First-principles data

Compound & Symmetry & System & Functional & Remark & Substitution energy [eV] \\
\hline
Au1 Ba1 Ga1 Zn2 & I4mm & Ca$_{\mathrm{Ba}}$ defect, 1 in 5 & DFT-r2SCAN & - & 0.16 \\
Ag1 Ga2 Se4 & I-4 & Ge$_{\mathrm{Ga}}$ defect (site 1 of 2), 1 in 10 & DFT-PBEsol & - & 0.12 \\
Ba1 Cl2 O8 & Fddd & F$_{\mathrm{O}}$ defect (2-fold site), 1 in 32 & r2SCAN+D4 & - & -0.05 \\
Ga1 N1 Zr2 & P6$_3$/mmc & Nb$_{\mathrm{Zr}}$ defect, 1 in 16 & DFT-r2SCAN & doubtful & 0.96 \\
MgLa2GeO6 & R-3 & Ag substituting for Mg, 1 in 4 & DFT-PBEsol & - & 7.11 \\
Al5 Ca1 Rh1 & P4/mmm & La$_{\mathrm{Ca}}$ defect, 1 in 4 & WC & doubtful: it includes the strain energy of another functional's geometry & -0.46 \\
Pt7 Rh5 & C2/m & Pd$_{\mathrm{Pt}}$ defect (next to 6 Pt and 6 Rh), 1 in 21 & OFR2 & doubtful: it includes the strain energy of another functional's geometry & 0.11 \\
C1 N7 Nb3 Ti5 & Cm & W$_{\mathrm{Ti}}$ defect (site 3 of 4), 1 in 10 & r2SCAN+SOC & - & 3.64 \\
Au1 In8 Y2 & Cmmm & La$_{\mathrm{Y}}$ defect, 1 in 6 & DFT-r2SCAN & - & -0.35 \\
C3 N6 Y2 & P-1 & Ir$_{\mathrm{Y}}$ defect, 1 in 6 & DFT (LDA) & doubtful: it includes the strain energy of another functional's geometry & 8.38 \\
Al3 Ir1 Mg2 & R-3m & Mn$_{\mathrm{Ir}}$ defect, 1 in 8 & DFT (LDA) & doubtful: it includes the strain energy of another functional's geometry & 1.86 \\
Be1 Te8 Zn7 & Amm2 & In$_{\mathrm{Zn}}$ defect (site 1 of 4), 1 in 14 & DFT-HSE06 & doubtful: it includes the strain energy of another functional's geometry & 1.65 \\
KAs2 & C2/m & Cs substituting for K, 1 in 12 & rev-vdW-DF2 & doubtful: it includes the strain energy of another functional's geometry & 0.07 \\
rhombohedral BaTiO$_3$ & R3m & Na$_{\mathrm{Ba}}$ defect, 1 in 9 & N12 & doubtful: it includes the strain energy of another functional's geometry & 4.64 \\
ordered Sn$_{0.375}$Ge$_{0.625}$Se$_{0.25}$Te$_{0.75}$ & Cm & Sb$_{\mathrm{Te}}$ defect (site 1 of 6), 1 in 18 & DFT-r2SCAN & - & 0.73 \\
C1 Sb2 Ta2 & R-3m & W$_{\mathrm{Ta}}$ defect, 1 in 14 & rVV10 & - & 1.11 \\